Within r2SCAN+rVV10, Mo(CO)6 adsorbed on a full inhibitor layer of hexafluoroacetylacetone (enol) (bound by Hhfac → C5HO2F6* + ½ H2; 2.0 per nm²) on bare W(110) surface (1.48 nm² cell) (remark: not checked against measurements) is found to have a molecular adsorption energy (negative if bound) of -0.79 eV. (1-ethyl-1,4-cyclohexadiene)(ethylbenzene)ruthenium adsorbed on a full inhibitor layer of pyridine (bound by pyridine → C5H4N* + ½ H2; 4.5 per nm²), less one molecule per cell, on clean TiN(100) (1.78 nm² cell) was studied in optB88-vdW//r2SCAN+rVV10 (remark: not checked against measurements; its electronic state is in doubt), where its molecular adsorption energy (negative if bound) equals -0.80 eV. NH3 adsorbed on a full inhibitor layer of bis(dimethylamino)dimethylsilane (bound by SiMe2(NMe2)2 → SiC6H17N2* + ½ H2; 1.9 per nm²) on bare Ru(0001) surface (1.57 nm² cell) was studied in rev-vdW-DF2//r2SCAN+rVV10 (remark: r2SCAN+rVV10 missed its lab check on layers' densities and losses; the reference surface relaxed to a lower form), where its molecular adsorption energy (negative if bound) equals -0.44 eV. HfCl4 adsorbed on a full inhibitor layer of 1,2,4-triazole (bound by triazole + OH* → C2H2N3* + H2O; 3.4 per nm²) on a-SiO$_2$ with a surface OH coverage of 4.1 per nm² (1.45 nm² cell) was studied in HSE06-D3(BJ)//r2SCAN+rVV10 (remark: not checked against measurements; one patch of a glass that a learned potential made; the slab has a lower form), where its molecular adsorption energy (negative if bound) equals -1.56 eV. Within r2SCAN+rVV10, (1-ethyl-1,4-cyclohexadiene)(ethylbenzene)ruthenium adsorbed on NH$_2$/NH-terminated amorphous Si$_3$N$_4$ (4.3 NH$_2$/nm², 4.3 NH/nm²) (1.16 nm² cell) (remark: not checked against measurements; crowded by its periodic images; one patch of a glass that a learned potential made; the slab has a lower form) is found to have a molecular adsorption energy (negative if bound) of -1.01 eV. Within ωB97M-V//r2SCAN+rVV10, HCOOH adsorbed on a-HfO$_2$ with a surface OH coverage of 6.7 per nm² (1.19 nm² cell) (remark: not checked against measurements; one patch of a glass that a learned potential made) is found to have a molecular adsorption energy (negative if bound) of -1.19 eV. MoCl5 adsorbed on bare WC(0001), ending in W (0.88 nm² cell) was studied in rev-vdW-DF2//r2SCAN+rVV10 (remark: not checked against measurements; a lower, reacted state exists; the adsorbed molecule has a nearly broken bond), where its molecular adsorption energy (negative if bound) equals -5.95 eV. Within optB88-vdW//r2SCAN+rVV10, MoCl5 adsorbed on a full inhibitor layer of C6H6 (bound by C6H6 → C6H5* + ½ H2; 2.6 per nm²), less one molecule per cell, on bare Mo(110) (1.54 nm² cell) (remark: not checked against measurements) is found to have a molecular adsorption energy (negative if bound) of -5.97 eV.